Computed values

ScPd8Sn2 (space group Immm) / r²SCAN / mean Bader basin volume V_Bader of Sc: 9.9 Å^3 / mean Bader basin volume V_Bader of Pd: 17.8 Å^3 / mean Bader basin volume V_Bader of Sn: 16.1 Å^3
δ-Ti3Hg (space group Pm-3m) / r²SCAN / reflectivity for light of wavelength 450 nm: 43 % / reflectivity for light of wavelength 550 nm: 50 % / reflectivity for light of wavelength 633 nm: 59 % / reflectivity for light of wavelength 650 nm: 59 %